Simulation summary

formula, symmetry, system, method, remark, result
Zn11Sr, I41/amd, "Ag substitutional on Zn (site 3 of 3), 1 out of 22", HSE06, -, density of electronic states g(E) within roughly 0.4 eV on either side of the Fermi level 0.184 states/eV per atom
Cd3LiCsO4, Cm, "neutral vacant Cd site (site 1 of 3), supercell size: 27 atoms", SCAN, -, total spin magnetic moment of the cell 2 μ_B; largest atomic spin magnetic moment 0.687 μ_B
Fe2Ca2Ge2N, C2/m, -, BEEF-vdW, doubtful: it includes the strain energy of another functional's geometry, heat of formation -0.50 eV per atom
CuB2C8N8, C2/m, "freestanding sheet, 2-layer-thick film", r²SCAN+D3(BJ)-ATM, -, largest atomic spin magnetic moment 0.752 μ_B